## Pt4NbV3 in I4/mmm
r²SCAN results
remark: without LO-TO splitting
top optical phonon: 263 cm⁻¹